uranium iron germanide (UFe2Ge2) (I4/mmm) by r2SCAN meta-GGA -> reflectance at 450 nm 41 %, reflectance at 550 nm 47 %, reflectance at 633 nm 48 %, reflectance at 650 nm 49 %
Ag2HgSiTe2Se2 (Fmm2) by r2SCAN+rVV10 -> valence-band separation Ev1 − Ev2 0.57 eV